Q: What does DFT-r2SCAN give for MgYCu2Si2 in P-3m1 (on the lattice of MgYPt2Si2)?
A: The calculated band gap Eg is 0.00 eV.

Task: estimate the RS-DDH+SOC result for triclinic Li2CaMgBr4Cl2 in P1, no. 1.
Answer: calculated band gap Eg 7.02 eV